Computed values

Li3In2 in R-3m, (10-11) facet, 11.7 Å film by WC → calculated band gap 0.0 eV
In6Te2Se3S in P3m1, Pb substituting for In (site 6 of 6), 1 in 18 by r2SCAN+D3(BJ) → calculated widest gap near the Fermi level 0.441 eV, calculated gap between filled and empty levels 0.000 eV
NiAgZn4 in C2/m, (100) facet, 17.2 Å film by PET-OMat-S (machine-learned potential) → surface energy 0.8 J/m²
MnFe2Ge3 in Cmmm, Al_{Ge} center (site 2 of 2), 1 in 18 by DFT-LDA (remark: doubtful: it includes the strain energy of another functional's geometry) → substitution energy -0.5 eV